First-principles data

* F transport along the Σ9 (114) symmetric [1-10]-tilt grain boundary in face-centered cubic Rh: DFT-r2SCAN (remark: this method missed its lab check) migration energy of the F–vacancy pair on Rh sites along [1-10] 1.64 eV, migration energy of the F–vacancy pair on Rh sites along [22-1] 1.93 eV, barrier to interstitial diffusion of F along [1-10] 0.63 eV, barrier to interstitial diffusion of F along [22-1] 1.93 eV